Computed values

With r²SCAN, we obtain for BaMg3Pd in Pm-3m a volume of 27.6 Å³ per atom. With r²SCAN, we obtain for ZnCaNa₂As₂ in Pmc2₁, orthorhombic a nearest neighbours (Zn–As) of 2.55 Å, a nearest neighbours (Na–As) of 2.85 Å and a nearest neighbours (Ca–As) of 2.95 Å. With r²SCAN, we obtain for YTiGe3 in P63/mmc a mean Bader charge (Y) of 1.74 e, a mean Bader charge (Ti) of 1.18 e and a mean Bader charge (Ge) of -0.97 e. Calculations on InCa₄Ge₄ in C2/c, monoclinic with r²SCAN yield a mean Bader basin volume (Ca) of 15.1 Å³, a mean Bader basin volume (In) of 30.3 Å³ and a mean Bader basin volume (Ge) of 32.4 Å³.